Crystal  Case  Theory  Remark  Result
amorphous indium gallium zinc oxide with an atomic ratio of In:Ga:Zn = 4:1:1  O atom (neighbours Ga at 1.83 Å (which has 4 O), In at 2.05 Å (5 O), In at 2.14 Å (5 O); 2.46 Å from the defect) at an O vacancy holding one H (charge +1; as H on metal; the missing O was bonded to 2 In and 1 Ga; nearest metals Ga at 1.7 Å, In at 2.4 Å, In at 2.6 Å, In at 3.3 Å and In at 3.6 Å)  HSE06 ΔSCF on r2SCAN geometries  not checked against measurements; a learned potential made the glass; without the cell's charged background, about 0.2 eV higher per unit of positive charge  core-level O 1s binding-energy shift (relative to its element's mean in the defect-free film) 0.61 eV
clean GaN(10-10) surface  O atom (in OH; bonded to H, and to Ga of the surface) of reacted H2O (split into OH (on Ga) and H (on N)), surface concentration Γ = 1.01 nm⁻²  r2SCAN ΔSCF on r2SCAN+rVV10 geometries  not checked against measurements; other products may be lower  core-level O 1s binding-energy shift (relative to O bonded to 2 H in gaseous H2O) -4.37 eV; initial-state part of the O 1s shift (relative to O bonded to 2 H in gaseous H2O) -1.12 eV; final-state (screening) part of the O 1s shift (relative to O bonded to 2 H in gaseous H2O) -3.25 eV
non-crystalline In-Ga oxide of metal composition In:Ga = 2:1  O atom (neighbours Ga at 1.84 Å (which has 4 O), Ga at 1.92 Å (4 O), In at 2.18 Å (5 O); 3.68 Å from the defect) at an O vacancy holding one H (charge +1; as H on metal; the missing O was bonded to 1 In and 2 Ga; nearest metals In at 1.6 Å, Ga at 1.9 Å, Ga at 3.2 Å, In at 3.2 Å and Ga at 3.3 Å)  r2SCAN ΔSCF  not checked against measurements; a learned potential made the glass; includes a lasting rearrangement of the glass; without the cell's charged background, about 0.2 eV higher per unit of positive charge  core-level O 1s binding-energy shift (relative to its element's mean in the defect-free film) 0.46 eV
non-crystalline Al2O3 layer over a non-crystalline InGaZnO4 underlayer  O atom (bonded to 2 Al at 1.75 to 1.76 Å and 1 Ga at 1.94 Å; 3.9 Å from the defect's centre; 1.2 Å into the amorphous Al2O3 from the interface) at an O vacancy with 2 N in place of 2 O beside it (charge +2; 0.8 Å into the amorphous InGaZnO4 from the interface) in a stack  PBEsol ΔSCF on HSE06 geometries  atoms' shifts narrowly missed their lab check; one small model of the interface; includes a wider rearrangement of the stack  core-level O 1s binding-energy shift (relative to the same atom without the defect) 1.02 eV; initial-state part of the O 1s shift (relative to the same atom without the defect) 1.52 eV; final-state (screening) part of the O 1s shift (relative to the same atom without the defect) -0.50 eV
amorphous SiO2 on an amorphous InGaZnO4 substrate (structural model 2)  O atom (bonded to 1 N at 1.45 Å, 1 Ga at 1.97 Å and 1 In at 2.13 Å; bonded to the added N; 1.6 Å into the amorphous InGaZnO4 from the interface) at an O vacancy with added N (charge +1; 2.2 Å into the amorphous InGaZnO4 from the interface) in a stack  PBEsol ΔSCF on HSE06 geometries  atoms' shifts narrowly missed their lab check; one small model of the interface; includes a wider rearrangement of the stack; atoms move off their sites  core-level O 1s binding-energy shift (relative to the same atom without the defect) 0.89 eV; initial-state part of the O 1s shift (relative to the same atom without the defect) 0.68 eV; final-state (screening) part of the O 1s shift (relative to the same atom without the defect) 0.21 eV
non-crystalline HfO2 layer over a non-crystalline InGaZn4O7 underlayer  O atom (bonded to 1 H at 1.01 Å, 1 Zn at 1.99 Å and 2 Hf at 2.13 to 2.66 Å; bonded to the added H; 0.4 Å into the amorphous HfO2 from the interface) at a Zn vacancy with added H (charge -1; 1.4 Å into the amorphous InGaZn4O7 from the interface) in a stack  PBEsol ΔSCF on HSE06 geometries  atoms' shifts narrowly missed their lab check; one small model of the interface; includes a wider rearrangement of the stack; the passivant doesn't stay bonded at the defect  core-level O 1s binding-energy shift (relative to the same atom without the defect) 1.22 eV; initial-state part of the O 1s shift (relative to the same atom without the defect) 0.58 eV; final-state (screening) part of the O 1s shift (relative to the same atom without the defect) 0.64 eV
GeO2 layer on the (111) surface of germanium  O atom (bonded to 2 Ge at 1.73 to 1.79 Å with an angle of 136°; 3.6 Å from the defect's centre; 0.5 Å into the amorphous GeO2 from the interface) at a Ge dangling bond (backed by three Ge) (charge 0; spin moment 1 μB; 1.0 Å into the Ge from the interface) in a stack  HSE06 ΔSCF  atoms' shifts narrowly missed their lab check; one small model of the interface; the mean of any spin-split line  core-level O 1s binding-energy shift (relative to the same atom without the defect) -0.01 eV
amorphous Ga-Zn oxide (Ga:Zn = 2:1)  O atom (neighbours Ga at 1.83 Å (which has 4 O), Ga at 1.87 Å (4 O), Zn at 1.94 Å (3 O); 2.61 Å from the defect) at interstitial H (charge -1; as H on metal; nearest metals Zn at 1.6 Å, Zn at 1.7 Å, Zn at 2.8 Å, Ga at 3.0 Å and Zn at 3.1 Å)  r2SCAN ΔSCF  not checked against measurements; a learned potential made the glass; usually not the lowest form at this charge; without the cell's charged background, about 0.2 eV higher per unit of positive charge  core-level O 1s binding-energy shift (relative to its element's mean in the defect-free film) 0.12 eV
amorphous Ga2O3  hydroxyl's O at an O vacancy holding two H (charge +2)  LAK ΔSCF on r2SCAN geometries  a learned potential made the glass; without the cell's charged background, about 0.2 eV higher per unit of positive charge  core-level O 1s binding-energy shift (relative to its element's mean in the defect-free film, mean over 8 sites) 1.51 eV; core-level O 1s binding-energy shift (relative to its element's mean in the defect-free film, lowest of 8 sites) 0.81 eV; core-level O 1s binding-energy shift (relative to its element's mean in the defect-free film, highest of 8 sites) 2.17 eV
non-crystalline HfO2 layer over a non-crystalline InGaZnO4 underlayer  O atom (bonded to 3 Ga at 1.88 to 2.00 Å; 2.9 Å from the defect's centre; 4.8 Å into the amorphous InGaZnO4 from the other interface) at an O vacancy (charge 0; 6.5 Å into the amorphous InGaZnO4 from the interface) in a stack  HSE06 ΔSCF  atoms' shifts narrowly missed their lab check; one small model of the interface  core-level O 1s binding-energy shift (relative to the mean line inside the amorphous InGaZnO4 without the defect) 0.72 eV
non-crystalline Ga-Zn oxide of metal composition Ga:Zn = 1:1  O atom (neighbours Ga at 1.83 Å (which has 4 O), Zn at 1.92 Å (3 O), Zn at 1.92 Å (4 O); 2.86 Å from the defect) at an O vacancy (charge 0; the missing O was bonded to 1 Ga and 2 Zn; nearest metals Ga at 1.5 Å, Zn at 1.6 Å, Zn at 1.7 Å, Zn at 3.5 Å and Zn at 3.6 Å)  HSE06 ΔSCF on r2SCAN geometries  not checked against measurements; a learned potential made the glass  core-level O 1s binding-energy shift (relative to its element's mean in the defect-free film) -0.30 eV
non-crystalline In-Zn oxide of metal composition In:Zn = 1:3  O atom (of a hydroxyl; neighbours Zn at 2.06 Å (which has 4 O), Zn at 2.07 Å (4 O), Zn at 2.12 Å (4 O); H at 0.972 Å; 0.97 Å from the defect) at interstitial H (charge +1; as a hydroxyl; nearest metals Zn at 2.3 Å, Zn at 2.4 Å, Zn at 2.5 Å, Zn at 2.8 Å and In at 3.3 Å)  r2SCAN ΔSCF  a learned potential made the glass; includes a lasting rearrangement of the glass; without the cell's charged background, about 0.2 eV higher per unit of positive charge  core-level O 1s binding-energy shift (relative to its element's mean in the defect-free film) 1.38 eV
non-crystalline ZrO2 layer over a non-crystalline Al2O3 underlayer  O atom (bonded to 2 Al at 1.74 Å and 1 Zr at 2.50 Å; 1.7 Å from the defect's centre; 1.8 Å into the amorphous Al2O3 from the interface) at an O vacancy (charge +2; 3.0 Å into the amorphous Al2O3 from the interface) in a stack  r2SCAN ΔSCF on HSE06 geometries  atoms' shifts narrowly missed their lab check; one small model of the interface; includes a wider rearrangement of the stack  core-level O 1s binding-energy shift (relative to the same atom without the defect) 0.40 eV
amorphous In-Ga-Zn oxide (In:Ga:Zn = 2:1:2)  O atom (of a hydroxyl; neighbours In at 2.07 Å (which has 6 O), In at 2.17 Å (5 O); H at 0.979 Å; 0.98 Å from the defect) at interstitial H (charge +1; as a hydroxyl; nearest metals In at 2.5 Å, In at 2.5 Å, In at 2.7 Å, Zn at 3.0 Å and In at 3.3 Å)  LAK ΔSCF on r2SCAN geometries  a learned potential made the glass; without the cell's charged background, about 0.2 eV higher per unit of positive charge  core-level O 1s binding-energy shift (relative to its element's mean in the defect-free film) 1.21 eV
amorphous In-Ga-Zn oxide (In:Ga:Zn = 1:4:1)  O atom (neighbours Ga at 1.87 Å (which has 3 O), Zn at 2.08 Å (4 O), In at 2.17 Å (5 O), Ga at 2.29 Å (5 O); 2.87 Å from the defect) at an O vacancy holding two H (charge 0; as two H on metals; the missing O was bonded to 3 Ga; nearest metals Ga at 2.1 Å, Ga at 2.3 Å, Ga at 2.9 Å, Zn at 3.0 Å and Ga at 3.2 Å)  HSE06 ΔSCF on r2SCAN geometries  not checked against measurements; a learned potential made the glass; includes a lasting rearrangement of the glass  core-level O 1s binding-energy shift (relative to its element's mean in the defect-free film) -0.10 eV
monoclinic HfO2(001)/amorphous SiO2 stack  O atom (bonded to 3 Hf at 2.02 to 2.09 Å; 2.5 Å from the defect's centre; 3.3 Å into the monoclinic HfO2 from the interface) at an O vacancy (charge -1; spin moment 1 μB; 2.5 Å into the monoclinic HfO2 from the interface) in a stack  HSE06 ΔSCF  atoms' shifts narrowly missed their lab check; one small model of the interface; the mean of any spin-split line  core-level O 1s binding-energy shift (relative to the mean line inside the monoclinic HfO2 without the defect) -0.61 eV